formula & symmetry & case & functional & remark & result \\
\hline
spinel CdAl2O4 & Fd-3m & - & hybrid DFT (HSE06) & or more & minimum vertical separation between the two lowest conduction bands near the CBM (HSE06) 3 eV \\
perovskite strontium stannate & #62 & - & hybrid DFT (HSE06) & or more & minimum vertical separation between the two lowest conduction bands near the CBM (HSE06) 3 eV \\
ordered Hg$_{0.5}$Cd$_{0.5}$O & #12 & carriers: both & hybrid DFT (HSE06) & or more & minimum vertical separation between the two lowest conduction bands near the CBM (HSE06) 3 eV \\
Ag$_{2}$CdSiO$_{4}$ & #82 & - & hybrid DFT (HSE06) & or more & minimum vertical separation between the two lowest conduction bands near the CBM (HSE06) 3 eV; minimum direct CB1–CB2 splitting near the CBM (HSE06, up to 5 eV) 5.00 eV \\
tetragonal double perovskite Sr$_{2}$GaSbO$_{6}$ & - & - & hybrid DFT (HSE06) & or more & minimum vertical separation between the two lowest conduction bands near the CBM (HSE06) 3 eV \\